DFT results

antipolar orthorhombic (Pbca) HfO2 with S on 1.56% of the anion sites, relaxed lattice, Hf32O63S simulation cell / DFT-PBEsol (remark: not checked against measurements) / energy relative to the polar orthorhombic Pca2_1 phase -18.6 meV per formula unit
Ba,Ta co-doped antipolar orthorhombic Pbca Hf0.5Zr0.5O2 with 3.12% Ba and 6.25% Ta on the cation sites, fully relaxed, single Zr15Hf14Ta2BaO64 SQS / DFT-PBEsol (remark: not checked against measurements) / energy relative to the polar orthorhombic Pca2_1 phase -15.1 meV per formula unit